Relaxed structures from a DFT study of these cases:
- C on Si's site with added H near the interface of nitrided SiO2 on the polar faces of 4H-SiC
- C on Si's site near the interface of nitrided SiO2 on the polar faces of 4H-SiC

They can include metastable forms and reference structures, such as a clean host or a free molecule. Learned potentials proposed many of the starting structures, and made any amorphous part.

A periodic cell (C84H4N13O62Si121, charge +1), relaxed in r2SCAN:
284
Lattice="11.0972 0 0 -0.4268 11.089 0 -0.4669 -0.38 26.8402" pbc="T T T"
C 7.977 0.693 0.547
C 2.018 2.05 0.715
C 3.277 7.28 0.7
C 0.2 7.937 0.69
C 10.122 2.931 0.798
C 6.333 6.504 0.757
N 4.994 1.367 0.93
C 1.207 5.048 0.869
N 8.364 8.776 0.891
N 5.394 9.557 0.872
N 2.439 10.239 0.947
N 10.534 10.961 0.901
N 7.086 3.597 0.978
N 4.183 4.274 0.981
N 9.242 5.814 1.013
Si 9.72 1.126 1.305
Si 5.018 7.843 1.28
Si 1.984 8.54 1.335
Si 10.037 9.278 1.293
Si 7.093 9.998 1.251
Si 1.567 0.315 1.358
Si 6.67 1.892 1.35
Si 3.746 2.578 1.364
Si 0.756 3.321 1.426
Si 8.77 4.126 1.43
Si 5.833 4.766 1.437
Si 2.935 5.505 1.43
Si 8.039 7.066 1.403
Si 4.127 10.748 1.362
Si -0.166 6.238 1.468
C 9.672 1.123 3.215
C 6.696 1.846 3.246
C 4.982 7.762 3.203
C 1.982 8.487 3.237
C 10.115 9.226 3.212
C 7.115 10.018 3.187
C 1.566 0.367 3.254
C 3.7 2.58 3.267
C 0.737 3.322 3.298
C 8.824 4.078 3.302
C 5.845 4.816 3.308
C 2.871 5.553 3.304
C -0.126 6.273 3.325
C 7.968 7.044 3.28
C 4.129 10.723 3.256
Si 8.824 10.474 3.837
Si 6.263 0.129 3.877
Si 3.273 0.859 3.894
Si 0.289 1.594 3.882
Si 8.394 2.344 3.882
Si 5.412 3.078 3.9
Si 2.442 3.817 3.918
Si 10.541 4.546 3.927
Si 7.547 5.315 3.919
Si 4.574 6.052 3.906
Si 1.582 6.779 3.913
Si 9.679 7.521 3.899
Si 6.688 8.286 3.856
Si 3.699 8.996 3.865
Si 0.71 9.727 3.871
C 8.82 10.465 5.747
C 6.259 0.128 5.787
C 3.271 0.862 5.8
C 0.285 1.595 5.782
C 8.394 2.343 5.776
C 5.413 3.08 5.798
C 2.437 3.824 5.811
C 10.547 4.549 5.819
C 7.546 5.307 5.805
C 4.571 6.053 5.798
C 1.58 6.787 5.814
C 9.676 7.513 5.786
C 6.683 8.269 5.771
C 3.7 8.997 5.783
C 0.712 9.724 5.776
Si 1.56 0.357 6.393
Si 9.666 1.101 6.371
Si 6.693 1.851 6.408
Si 3.71 2.587 6.421
Si 0.735 3.311 6.423
Si 8.824 4.069 6.404
Si 5.84 4.81 6.418
Si 2.868 5.556 6.418
Si -0.136 6.29 6.411
Si 7.966 7.032 6.409
Si 4.984 7.773 6.414
Si 1.998 8.515 6.43
Si 10.097 9.233 6.387
Si 7.113 9.986 6.396
Si 4.125 10.722 6.415
C 9.656 1.099 8.245
C 1.539 0.344 8.29
C 6.695 1.859 8.303
C 3.713 2.586 8.32
C 0.745 3.303 8.336
C 8.825 4.074 8.283
C 5.836 4.806 8.315
C 2.871 5.559 8.303
C -0.135 6.293 8.293
C 7.966 7.021 8.307
C 4.98 7.77 8.313
C 10.089 9.223 8.275
C 7.106 9.983 8.298
C 4.119 10.729 8.331
C 1.997 8.529 8.358
Si 7.964 0.62 8.92
Si 5.001 1.367 8.943
Si 2.036 2.011 8.931
Si 10.085 2.817 8.865
Si 7.128 3.585 8.935
Si 4.133 4.32 8.949
Si 1.163 5.079 8.895
Si 9.264 5.791 8.929
Si 6.258 6.532 8.941
Si 0.279 8.013 8.945
Si 8.385 8.747 8.921
Si 5.401 9.487 8.94
Si 10.481 10.949 8.87
Si 3.278 7.282 8.96
Si 2.401 10.276 8.977
C 10.097 2.805 10.72
C 10.331 10.906 10.727
C 7.951 0.626 10.824
C 5.018 1.382 10.845
C 7.152 3.597 10.836
C 1.181 5.063 10.754
C 9.28 5.791 10.837
C 6.257 6.531 10.842
C 8.367 8.741 10.819
C 5.386 9.48 10.846
C 2.083 1.851 10.867
C 4.134 4.327 10.865
C 3.261 7.308 10.87
C 0.277 8.015 10.86
C 2.341 10.416 10.975
H 0.647 0.1 11.099
Si 0.747 3.273 11.165
Si 9.655 1.125 11.42
Si 8.884 4.056 11.445
Si 7.977 7.022 11.438
Si 6.716 1.881 11.453
Si 3.763 2.601 11.506
Si 5.873 4.813 11.493
Si 2.839 5.553 11.504
Si -0.108 6.254 11.496
Si 4.979 7.746 11.503
Si 1.963 8.538 11.515
Si 10.059 9.231 11.452
Si 7.107 9.991 11.455
Si 4.191 10.764 11.494
C 2.08 0.517 11.64
C 0.773 3.352 12.876
C 1.721 0.442 13.212
C 9.767 1.156 13.319
C 6.722 1.884 13.323
C 8.021 7.057 13.301
C 7.135 10.004 13.342
C 3.744 2.63 13.391
C 8.933 4.046 13.366
C 5.935 4.836 13.408
C 2.848 5.508 13.441
C 4.991 7.722 13.423
C 2.003 8.482 13.371
C 10.136 9.319 13.352
C 4.191 10.717 13.362
C -0.101 6.25 13.454
Si 0.415 1.83 13.815
Si 8.45 2.354 13.938
Si 2.25 3.74 13.905
Si -0.346 4.377 13.917
Si 7.697 5.334 13.938
Si 3.72 8.987 13.936
Si 8.831 10.549 13.942
Si 6.302 0.161 13.969
Si 3.421 0.908 13.993
Si 5.476 3.138 14.022
Si 9.703 7.588 13.954
Si 6.725 8.259 13.98
Si 0.761 9.745 13.982
Si 4.577 5.964 14.073
Si 1.594 6.741 14.099
C 0.788 3.243 15.188
O 7.997 5.468 15.547
H 6.732 8.254 15.46
O 3.649 0.968 15.622
O 8.431 2.184 15.573
O 3.515 8.983 15.552
O 8.573 10.737 15.574
N 6.324 0.414 15.707
O 4.569 5.677 15.708
N 9.524 7.815 15.656
N 0.753 9.501 15.747
N 5.406 3.104 15.776
N 1.666 6.853 15.864
Si 7.952 0.754 16.213
Si 5.072 1.464 16.315
H 0.775 3.182 16.276
Si 2.146 8.507 16.286
Si 9.023 6.356 16.436
O 10.406 5.491 16.683
Si -0.605 8.844 16.665
Si 5.043 4.504 16.757
Si 0.643 6.316 17.183
O 6.166 5.191 17.708
O 0.062 7.758 17.688
O 7.941 0.876 17.787
O 8.261 6.801 17.757
O 2.58 8.537 17.814
O 9.792 9.756 17.8
O 4.893 1.512 17.923
O 3.949 3.944 17.851
Si 6.911 6.369 18.529
O 1.182 5.714 18.604
O 5.989 7.693 18.683
O 0.31 0.682 18.838
Si 4.015 2.605 18.782
O 2.525 2.036 19.013
Si 10.039 10.498 19.217
Si 7.645 0.393 19.298
O 6.048 10.354 19.331
Si 2.484 8.905 19.374
O 2.116 10.476 19.437
Si 1.734 0.782 19.615
Si 5.559 8.847 19.742
O 9.027 -0.244 19.796
O 7.466 5.819 19.932
Si 0.703 6.41 20.037
O 3.969 8.778 19.98
O 7.444 1.748 20.149
O 10.163 6.239 20.117
O 1.447 7.873 20.086
O 4.673 2.821 20.229
O -0.35 9.821 20.546
Si 8.83 5.535 20.76
O 8.954 3.907 20.878
O 6.242 8.447 21.143
O 1.395 0.895 21.207
Si 7.951 2.719 21.358
O 1.215 5.679 21.39
Si 5.158 2.621 21.758
Si 0.213 10.672 21.837
O 6.579 3.385 21.929
O 5.455 1.072 22.154
O 8.583 6.157 22.22
O 7.578 10.444 22.158
O 8.689 1.839 22.505
Si 6.604 9.21 22.506
O 10.52 -0.001 22.787
O 4.005 3.118 22.76
O 1.276 9.9 22.789
Si 8.972 0.322 23.007
Si 1.307 5.785 22.998
O 5.3 9.802 23.247
Si 5.279 0.234 23.529
O 1.844 4.37 23.532
Si 7.733 6.621 23.494
O 2.357 6.924 23.452
O 7.345 8.176 23.458
O 6.398 5.718 23.664
O -0.089 6.119 23.733
O 3.716 0.232 23.859
Si 3.192 3.66 24.038
Si 2.041 10.357 24.152
O 8.617 0.005 24.573
O 4.594 7.321 24.72
O 6.132 0.86 24.779
O 4.201 4.682 24.785
Si 5.301 5.862 24.831
O 8.639 6.534 24.81
Si 2.996 7.527 24.799
O 2.579 9.064 24.936
O 1.506 0.129 25.119
O 2.645 2.537 25.07
Si 10.128 6.044 25.09
O -0.06 2.152 25.207
O 8.26 2.362 25.351
Si 7.593 0.859 25.51
O 9.977 4.463 25.463
Si 1.421 1.649 25.673
Si 9.728 2.905 25.816
O 2.517 6.702 26.124
O -0.288 7.133 26.123
O 6.136 5.849 26.211
H 0.786 4.674 26.619

A periodic cell (C84H4N13O62Si121, charge +1), relaxed in r2SCAN:
284
Lattice="11.0972 0 0 -0.4268 11.089 0 -0.4669 -0.38 26.8402" pbc="T T T"
C 7.981 0.707 0.539
C 2.021 2.064 0.713
C 3.282 7.293 0.689
C 0.203 7.954 0.681
C 10.124 2.946 0.794
C 6.337 6.521 0.755
N 5 1.383 0.921
C 1.211 5.065 0.862
N 8.368 8.791 0.885
N 5.401 9.571 0.863
N 2.445 10.255 0.939
N 10.537 10.976 0.894
N 7.089 3.614 0.972
N 4.189 4.291 0.973
N 9.245 5.83 1.008
Si 7.098 10.013 1.244
Si 1.571 0.33 1.349
Si 9.722 1.141 1.297
Si 6.676 1.907 1.342
Si 5.023 7.857 1.272
Si 1.99 8.555 1.321
Si 10.04 9.293 1.284
Si 4.135 10.763 1.35
Si 3.752 2.595 1.352
Si 0.759 3.339 1.417
Si 8.772 4.141 1.425
Si 5.837 4.783 1.432
Si 2.94 5.521 1.421
Si 8.044 7.082 1.4
Si -0.163 6.256 1.46
C 1.572 0.383 3.243
C 9.675 1.139 3.207
C 6.703 1.862 3.241
C 4.989 7.778 3.196
C 1.989 8.501 3.223
C 10.118 9.243 3.204
C 7.123 10.033 3.182
C 4.139 10.738 3.242
C 3.709 2.599 3.254
C 0.741 3.342 3.287
C 8.825 4.094 3.298
C 5.85 4.834 3.304
C 2.878 5.569 3.293
C -0.124 6.293 3.316
C 7.974 7.062 3.28
Si 8.831 10.492 3.834
Si 6.272 0.145 3.869
Si 3.286 0.876 3.871
Si 0.291 1.613 3.864
Si 8.4 2.359 3.88
Si 5.421 3.095 3.893
Si 2.449 3.835 3.904
Si 10.541 4.567 3.914
Si 7.55 5.334 3.918
Si 4.578 6.069 3.901
Si 1.586 6.791 3.899
Si 9.684 7.543 3.898
Si 6.693 8.303 3.854
Si 3.706 9.011 3.852
Si 0.715 9.74 3.853
C 6.271 0.144 5.779
C 3.29 0.881 5.768
C 0.29 1.616 5.757
C 8.405 2.357 5.782
C 5.426 3.099 5.793
C 2.442 3.841 5.796
C 10.542 4.575 5.8
C 7.55 5.331 5.806
C 4.574 6.07 5.795
C 1.582 6.796 5.797
C 9.682 7.54 5.793
C 6.688 8.289 5.771
C 3.705 9.011 5.768
C 0.719 9.736 5.753
C 8.829 10.485 5.75
Si 1.576 0.377 6.334
Si 9.683 1.116 6.373
Si 6.702 1.864 6.411
Si 3.721 2.605 6.398
Si 0.729 3.34 6.388
Si 8.826 4.091 6.399
Si 5.844 4.831 6.42
Si 2.871 5.571 6.413
Si -0.133 6.308 6.405
Si 7.971 7.057 6.415
Si 4.988 7.791 6.413
Si 2.002 8.52 6.401
Si 10.111 9.262 6.391
Si 7.121 10.003 6.401
Si 4.137 10.736 6.392
C 1.579 0.373 8.201
C 9.688 1.112 8.267
C 6.705 1.867 8.311
C 3.722 2.606 8.299
C 0.729 3.339 8.284
C 8.821 4.096 8.278
C 5.836 4.828 8.318
C 2.869 5.573 8.301
C -0.136 6.311 8.289
C 7.974 7.056 8.317
C 4.983 7.789 8.313
C 1.997 8.523 8.316
C 10.116 9.265 8.301
C 7.118 10.003 8.306
C 4.133 10.739 8.307
Si 2.015 2.072 8.822
Si -0.105 -0.096 8.857
Si 7.989 0.632 8.935
Si 4.999 1.375 8.94
Si 10.084 2.848 8.859
Si 7.124 3.601 8.936
Si 1.159 5.094 8.892
Si 9.26 5.813 8.931
Si 6.262 6.558 8.947
Si 0.286 8.022 8.944
Si 8.406 8.785 8.941
Si 2.415 10.257 8.879
Si 4.13 4.333 8.953
Si 3.28 7.295 8.959
Si 5.408 9.505 8.951
C 1.981 1.833 10.746
C 10.076 2.849 10.712
C 0.127 -0.032 10.82
C 8.044 0.635 10.837
C 5.015 1.377 10.841
C 7.133 3.607 10.832
C 1.163 5.055 10.759
C 9.264 5.81 10.834
C 6.259 6.561 10.847
C 8.438 8.823 10.842
C 1.596 0.386 10.941
C 4.103 4.303 10.868
C 3.249 7.32 10.874
C 0.274 7.999 10.855
C 5.367 9.517 10.861
C 2.255 10.4 10.861
Si 0.715 3.266 11.162
Si 9.786 1.165 11.445
Si 8.855 4.077 11.441
Si 7.993 7.067 11.445
Si 6.731 1.881 11.453
Si 3.691 2.538 11.492
Si 5.848 4.82 11.486
Si 2.825 5.551 11.502
Si -0.126 6.256 11.492
Si 4.968 7.772 11.509
Si 1.929 8.548 11.508
Si 10.184 9.301 11.487
Si 7.114 10.02 11.47
Si 4.09 10.783 11.488
H 1.566 0.398 12.799
C 0.764 3.27 12.893
C 9.755 1.171 13.341
C 6.696 1.888 13.319
C 7.998 7.067 13.308
C 3.681 2.591 13.411
C 8.908 4.054 13.354
C 5.899 4.835 13.394
C 2.821 5.511 13.433
C -0.126 6.252 13.436
C 4.961 7.734 13.43
C 1.95 8.516 13.397
C 10.136 9.326 13.405
C 7.112 10.017 13.354
C 4.11 10.729 13.389
C 1.576 0.43 13.906
Si 8.421 2.359 13.929
Si 2.217 3.745 13.91
Si -0.366 4.391 13.889
Si 7.66 5.334 13.928
Si 6.262 0.169 13.969
Si 0.346 1.863 14.029
Si 5.436 3.131 14.008
Si 9.678 7.584 13.97
Si 6.697 8.27 13.987
Si 3.672 8.988 13.961
Si 8.816 10.556 13.955
Si 4.55 5.969 14.066
Si 1.561 6.731 14.101
Si 3.353 0.898 14.156
Si 0.709 9.727 14.21
C 0.715 3.37 15.22
O 7.939 5.445 15.542
H 6.713 8.264 15.467
O 8.436 2.187 15.567
O 3.469 8.925 15.582
O 8.598 10.736 15.592
N 6.35 0.419 15.71
O 4.548 5.682 15.702
N 9.509 7.758 15.683
O 3.718 0.991 15.751
N 5.426 3.124 15.764
N 1.624 6.756 15.88
N 0.737 9.365 15.92
Si 7.974 0.754 16.213
H 0.684 3.399 16.306
Si 5.149 1.496 16.357
Si 8.98 6.3 16.443
Si 2.143 8.38 16.352
Si 5.021 4.508 16.748
O 10.344 5.415 16.707
Si -0.636 8.728 16.767
Si 0.602 6.209 17.205
O 6.122 5.185 17.73
O 7.959 0.874 17.788
O 3.916 3.924 17.823
O 8.227 6.766 17.762
O 0.013 7.625 17.773
O 2.631 8.316 17.864
O 9.728 9.645 17.875
O 5.027 1.571 17.971
Si 6.879 6.358 18.544
O 1.159 5.607 18.625
O 5.967 7.688 18.693
O 0.308 0.612 18.805
Si 4.025 2.599 18.773
O 2.567 1.929 18.928
Si 10.016 10.461 19.242
Si 7.637 0.4 19.297
O 6.051 10.346 19.33
O 2.083 10.367 19.339
Si 2.493 8.807 19.387
Si 1.753 0.697 19.544
O 9.025 -0.203 19.822
Si 5.558 8.844 19.756
O 7.438 5.815 19.949
Si 0.689 6.342 20.044
O 3.97 8.773 20.028
O 7.402 1.75 20.147
O 10.147 6.205 20.13
O 1.449 7.797 20.119
O 4.602 2.858 20.246
O -0.369 9.794 20.573
Si 8.806 5.522 20.769
O 8.925 3.896 20.882
O 1.455 0.837 21.144
O 6.267 8.446 21.145
Si 7.913 2.716 21.357
O 1.195 5.611 21.403
Si 5.12 2.635 21.759
Si 0.225 10.672 21.828
O 6.544 3.394 21.923
O 5.421 1.084 22.146
O 8.571 6.152 22.229
O 7.614 10.424 22.172
O 8.644 1.84 22.51
Si 6.617 9.208 22.51
O 10.545 0.075 22.763
O 3.981 3.131 22.776
O 1.267 9.901 22.802
Si 8.986 0.335 23.004
Si 1.293 5.773 23.005
O 5.305 9.813 23.228
O 2.349 6.917 23.439
Si 5.276 0.239 23.52
Si 7.723 6.615 23.502
O 7.328 8.168 23.478
O 1.823 4.374 23.588
O 6.392 5.707 23.668
O -0.102 6.135 23.728
O 3.719 0.224 23.877
Si 3.183 3.667 24.061
Si 2.037 10.356 24.161
O 8.643 0.02 24.575
O 4.587 7.321 24.706
O 6.145 0.864 24.761
O 4.199 4.684 24.805
Si 5.296 5.865 24.833
O 8.629 6.532 24.819
Si 2.988 7.522 24.786
O 2.567 9.055 24.938
O 1.502 0.129 25.128
O 2.654 2.53 25.085
Si 10.123 6.055 25.088
O -0.057 2.16 25.205
O 8.262 2.376 25.347
Si 7.603 0.869 25.499
O 9.985 4.473 25.462
Si 1.419 1.652 25.675
Si 9.73 2.916 25.811
O 2.518 6.698 26.116
O -0.289 7.149 26.115
O 6.138 5.868 26.209
H 0.79 4.694 26.612

A periodic cell (C84H4N13O62Si121, charge +2, net moment 1 μB), relaxed in r2SCAN:
284
Lattice="11.0972 0 0 -0.4268 11.089 0 -0.4669 -0.38 26.8402" pbc="T T T"
C 7.979 0.71 0.533
C 2.017 2.065 0.709
C 6.324 6.518 0.744
C 3.27 7.275 0.66
C 0.213 7.939 0.659
C 10.12 2.947 0.788
N 4.998 1.385 0.918
C 1.206 5.059 0.856
N 8.373 8.792 0.884
N 5.4 9.576 0.86
N 2.447 10.262 0.936
N 10.537 10.977 0.892
N 7.085 3.615 0.968
N 4.183 4.287 0.97
N 9.238 5.832 1.006
Si 7.1 10.022 1.236
Si 1.569 0.338 1.345
Si 9.716 1.146 1.29
Si 6.675 1.908 1.337
Si 3.747 2.591 1.349
Si 5.025 7.876 1.275
Si 1.992 8.581 1.324
Si 10.04 9.304 1.281
Si 4.137 10.773 1.349
Si 0.754 3.333 1.413
Si 8.767 4.139 1.42
Si 5.829 4.777 1.431
Si 2.933 5.505 1.421
Si 8.045 7.087 1.401
Si -0.167 6.244 1.457
C 1.573 0.383 3.239
C 9.676 1.137 3.2
C 6.703 1.862 3.236
C 4.982 7.776 3.187
C 1.992 8.496 3.211
C 10.121 9.238 3.197
C 7.122 10.033 3.176
C 4.139 10.739 3.24
C 3.707 2.598 3.251
C 0.738 3.341 3.284
C 8.823 4.093 3.293
C 5.846 4.833 3.3
C 2.874 5.567 3.289
C -0.127 6.292 3.31
C 7.968 7.061 3.276
Si 8.828 10.496 3.832
Si 6.271 0.149 3.869
Si 3.285 0.879 3.874
Si 0.289 1.614 3.864
Si 8.398 2.359 3.88
Si 5.418 3.094 3.894
Si 2.446 3.832 3.905
Si 10.538 4.564 3.913
Si 7.546 5.331 3.918
Si 4.574 6.066 3.901
Si 1.583 6.787 3.898
Si 9.682 7.54 3.898
Si 6.693 8.307 3.855
Si 3.707 9.019 3.857
Si 0.713 9.746 3.854
C 0.72 9.733 5.749
C 8.829 10.482 5.744
C 6.271 0.143 5.776
C 3.29 0.88 5.767
C 0.29 1.614 5.754
C 8.404 2.355 5.777
C 5.425 3.097 5.79
C 2.441 3.839 5.794
C 10.541 4.573 5.796
C 7.548 5.329 5.802
C 4.572 6.069 5.791
C 1.58 6.795 5.793
C 9.679 7.538 5.788
C 6.685 8.287 5.767
C 3.704 9.01 5.766
Si 1.577 0.376 6.337
Si 9.684 1.115 6.374
Si 6.702 1.863 6.414
Si 3.721 2.604 6.402
Si 0.729 3.338 6.39
Si 8.825 4.088 6.401
Si 5.843 4.828 6.423
Si 2.87 5.568 6.415
Si -0.133 6.304 6.406
Si 7.969 7.052 6.417
Si 4.987 7.787 6.416
Si 2.002 8.515 6.406
Si 10.11 9.258 6.393
Si 7.12 10.001 6.403
Si 4.137 10.735 6.397
C 1.578 0.371 8.2
C 9.687 1.11 8.264
C 6.704 1.866 8.309
C 3.72 2.605 8.298
C 0.727 3.338 8.281
C 8.819 4.095 8.276
C 5.835 4.827 8.316
C 2.868 5.572 8.299
C -0.138 6.31 8.286
C 7.972 7.055 8.313
C 4.982 7.788 8.311
C 1.996 8.521 8.315
C 10.115 9.264 8.298
C 7.117 10.002 8.303
C 4.132 10.738 8.306
Si 2.015 2.071 8.825
Si -0.105 -0.097 8.86
Si 7.989 0.631 8.938
Si 4.999 1.373 8.943
Si 10.083 2.847 8.86
Si 7.123 3.6 8.938
Si 1.159 5.092 8.895
Si 9.259 5.811 8.934
Si 0.286 8.02 8.947
Si 8.406 8.784 8.944
Si 2.414 10.255 8.884
Si 4.13 4.332 8.957
Si 6.262 6.555 8.95
Si 3.28 7.292 8.963
Si 5.408 9.503 8.954
C 1.981 1.832 10.745
C 10.075 2.848 10.711
C 0.125 -0.033 10.818
C 8.043 0.634 10.836
C 5.014 1.376 10.841
C 7.132 3.606 10.831
C 1.162 5.056 10.758
C 9.263 5.809 10.832
C 6.259 6.56 10.846
C 8.438 8.823 10.841
C 1.594 0.386 10.94
C 4.102 4.302 10.868
C 3.248 7.318 10.873
C 0.273 7.999 10.854
C 5.367 9.516 10.86
C 2.254 10.399 10.859
Si 0.713 3.268 11.165
Si 9.784 1.165 11.449
Si 8.854 4.077 11.445
Si 7.992 7.067 11.449
Si 6.729 1.881 11.457
Si 3.69 2.538 11.497
Si 5.846 4.82 11.49
Si 2.824 5.551 11.506
Si -0.127 6.256 11.496
Si 4.966 7.772 11.514
Si 1.928 8.548 11.511
Si 10.183 9.301 11.491
Si 7.113 10.02 11.473
Si 4.089 10.783 11.491
H 1.567 0.398 12.797
C 0.764 3.27 12.894
C 9.755 1.171 13.341
C 6.696 1.888 13.32
C 7.998 7.067 13.308
C 3.681 2.591 13.411
C 8.908 4.053 13.354
C 5.899 4.835 13.393
C 2.821 5.51 13.433
C -0.126 6.252 13.436
C 4.961 7.734 13.43
C 1.95 8.515 13.396
C 10.136 9.326 13.404
C 7.111 10.017 13.355
C 4.11 10.73 13.389
C 1.576 0.43 13.905
Si 8.421 2.359 13.933
Si 2.216 3.744 13.914
Si -0.366 4.39 13.893
Si 7.66 5.334 13.931
Si 6.262 0.169 13.974
Si 0.346 1.863 14.031
Si 5.435 3.132 14.013
Si 9.677 7.585 13.974
Si 6.696 8.27 13.99
Si 3.671 8.988 13.963
Si 8.816 10.556 13.959
Si 4.55 5.969 14.07
Si 1.561 6.732 14.104
Si 3.352 0.898 14.16
Si 0.708 9.727 14.213
C 0.715 3.369 15.221
O 7.938 5.445 15.542
H 6.711 8.264 15.47
O 8.437 2.187 15.568
O 3.468 8.927 15.582
O 8.598 10.736 15.593
N 6.351 0.421 15.711
O 4.55 5.682 15.703
N 9.506 7.758 15.684
O 3.719 0.991 15.752
N 5.427 3.125 15.766
N 1.626 6.758 15.879
N 0.734 9.365 15.92
Si 7.975 0.754 16.218
H 0.684 3.396 16.308
Si 5.15 1.497 16.362
Si 8.981 6.297 16.445
Si 2.143 8.382 16.355
O 10.347 5.413 16.698
Si 5.022 4.509 16.753
Si 10.458 8.727 16.769
Si 0.603 6.207 17.203
O 6.124 5.186 17.733
O 7.96 0.875 17.792
O 3.915 3.925 17.824
O 8.234 6.758 17.767
O 0.013 7.623 17.772
O 2.631 8.32 17.866
O 9.724 9.643 17.876
O 5.028 1.573 17.974
Si 6.882 6.357 18.549
O 1.16 5.604 18.621
O 5.975 7.691 18.692
O 0.314 0.606 18.804
Si 4.026 2.602 18.776
O 2.569 1.931 18.937
Si 10.018 10.459 19.241
Si 7.64 0.401 19.302
O 6.055 10.347 19.337
Si 2.498 8.806 19.391
O 2.09 10.368 19.351
Si 1.757 0.696 19.547
O 9.031 -0.198 19.827
Si 5.562 8.843 19.756
O 7.439 5.821 19.958
Si 0.693 6.341 20.037
O 3.975 8.767 20.03
O 10.152 6.208 20.134
O 1.455 7.794 20.122
O 7.405 1.751 20.153
O 4.607 2.867 20.248
O -0.369 9.787 20.572
Si 8.81 5.526 20.77
O 8.929 3.901 20.888
O 1.452 0.834 21.149
O 6.27 8.443 21.147
Si 7.92 2.718 21.36
O 1.203 5.603 21.396
Si 5.126 2.636 21.757
Si 0.224 10.665 21.824
O 6.551 3.389 21.935
O 5.412 1.081 22.144
O 8.583 6.156 22.236
O 7.603 10.434 22.176
O 8.657 1.845 22.513
Si 6.614 9.212 22.508
O 10.546 0.06 22.767
O 3.991 3.135 22.781
O 1.267 9.895 22.803
Si 8.99 0.336 23
Si 1.304 5.768 22.991
O 5.299 9.809 23.231
O 2.362 6.914 23.43
Si 5.272 0.237 23.516
Si 7.732 6.63 23.499
O 7.327 8.178 23.484
O 1.829 4.377 23.596
O 6.404 5.715 23.676
O -0.084 6.143 23.728
O 3.718 0.22 23.89
Si 3.19 3.666 24.061
Si 2.03 10.357 24.159
O 8.649 0.027 24.577
O 4.586 7.322 24.73
O 6.142 0.865 24.758
O 4.201 4.688 24.814
Si 5.3 5.865 24.828
O 8.642 6.554 24.823
Si 2.99 7.533 24.767
O 2.549 9.052 24.949
O 1.497 0.129 25.131
O 2.658 2.532 25.09
Si 10.13 6.053 25.071
O -0.057 2.168 25.202
O 8.256 2.386 25.346
Si 7.601 0.875 25.485
O 9.985 4.481 25.464
Si 1.419 1.655 25.667
Si 9.728 2.918 25.802
O 2.519 6.696 26.117
O -0.271 7.164 26.11
O 6.139 5.878 26.215
H 0.786 4.682 26.606
